{"compound": "Rh4Ni3Ge", "space_group": "I4/mmm, #139", "system": "(100) slab, 3.8 Å film", "method": "DFT-HSE06", "theoretical band gap [eV]": 0.0}
{"compound": "Mg4SiGe3P2As6", "space_group": "P1, #1", "method": "DFT-r2SCAN", "theoretical band gap [eV]": 1.5}